Calculated properties

Q: What does r²SCAN give for VFeRhPd (P4mm)?
A: The largest spin moment within a sphere is 3.34 μB.

Task: estimate the r²SCAN result for skutterudite Sn3Ir2Se3.
Answer: mean Bader charge (Sn) 0.92 e, mean Bader charge (Ir) -0.54 e and mean Bader charge (Se) -0.56 e

Task: estimate the r²SCAN result for Ag3Sc3SnSe8 (R-3m).
Answer: shear modulus 19.5 GPa, Young's modulus 52.6 GPa, Poisson ratio 0.35, density 5.72 g/cm³, hydrostatic bulk modulus 56.8 GPa and universal anisotropy index 1.7

Q: What does r²SCAN give for RaHg5 (P6/mmm)?
A: The states at the Fermi level is 0.35 per eV per atom.

Q: What does r²SCAN give for NaPb2NpO6 (P21/c)?
A: The hole mass (at 7° from a) is 1.4 m_e, the hole mass (along b) is 3.4 m_e and the hole mass (at 7° from the normal to the ab plane) is 3.6 m_e.

Task: estimate the r²SCAN result for Ti2MoRh (P4/mmm).
Answer: colour CIELAB (L*) 83, colour CIELAB (a*) 1, colour CIELAB (b*) 2 and colour CIELAB (C*) 2

Q: What does r²SCAN give for Ba2SiN2 (Cmce)?
A: The wavelength (dip in reflectance) is 660 nm and the reflectance (dip in reflectance) is 19 %.

Q: What does r²SCAN+U shifted to the HSE06 gap give for Y2FeSbO7 (Imma)?
A: The onset of direct absorption at 1 per μm is 3.60 eV, the theoretical onset above band gap is 0.20 eV, the onset of direct absorption at 10 per μm is 4.53 eV, the direct absorption at 589 nm is 0.00 per μm and the efficiency of an ideal solar cell 0.5 μm thick by direct absorption is 0.8 %.

Q: What does r²SCAN give for BaRh2GaAs (I4mm)?
A: The states at the Fermi level per eV per atom of its element (Ba 5d) is 0.16, the states at the Fermi level per eV per atom of its element (Rh 4d) is 0.27, the states at the Fermi level per eV per atom of its element (Ga 4s) is 0.058, the states at the Fermi level per eV per atom of its element (Ga 4p) is 0.13, the states at the Fermi level per eV per atom of its element (As 4s) is 0.014 and the states at the Fermi level per eV per atom of its element (As 4p) is 0.25.

Q: What does r²SCAN give for LaIrPd (Imma)?
A: The quadrupole coupling size (Pd) is 204 MHz and the highest NQR line (Pd) is 60.9 MHz.

Task: estimate the r²SCAN result for Cu3PS4 (P-43m).
Answer: colour CIELAB (L*) 63, colour CIELAB (a*) -2, colour CIELAB (b*) -5 and colour CIELAB (C*) 5

Q: What does r²SCAN give for Y2Pd9Cu (P4/mmm)?
A: The field gradient Vzz (Y) is -0.39 ×10²¹ V/m², the field gradient's asymmetry (Y) is 0.00, the field gradient Vzz (Cu) is -0.71 ×10²¹ V/m², the field gradient's asymmetry (Cu) is 0.00, the quadrupole coupling size (Cu) is 3.80 MHz and the highest NQR line (Cu) is 1.90 MHz.